DFT results

Q: What does r²SCAN on HSE06 geometries give for the point defect C(i) in m-zirconia (charge +1, spin 1/2, about C1 symmetry, nucleus: Zr with 7 O at 2.08 to 2.24 Å and 1 C at 2.39 Å, 2.39 Å from the atom with the most spin) (remark: this charge is never the stable one; the isotropic part is numerically unsure by about 3 MHz; the isotropic part lacks core polarization; in a test radical the isotropic part was over 25% off the all-electron value)?
A: The ⁹¹Zr Fermi contact term A_iso is 25.0 MHz.